formula, system, theory, remark, p-orbital spin population in the atom's PAW sphere [electrons]
monoclinic HfO2, "Au_Hf, charge 0, spin 1/2, about C1 symmetry, nucleus: O with 2 Hf at 2.07 to 2.10 Å and 1 O at 2.36 Å, with the most spin", HSE06, this charge is never the stable one, 0.639
α-quartz SiO2, "N_O-Ga_Si pair, charge -1, spin 1/2, about C1 symmetry, nucleus: O with 1 Si at 1.57 Å and 1 Ga at 1.81 Å, 2.96 Å from the atom with the most spin", HSE06, -, 0.010
beta-Si3N4, "N_Si, charge 0, spin 1/2, about C1 symmetry, nucleus: N with 3 N at 1.41 to 1.44 Å, part of the defect and with the most spin", HSE06, -, 0.356
sapphire (Al2O3), "v_O-C_Al pair, charge 0, spin 1/2, about C1 symmetry, nucleus: O with 3 Al at 1.76 to 1.84 Å, 2.75 Å from the atom with the most spin", HSE06, this charge is never the stable one, 0.013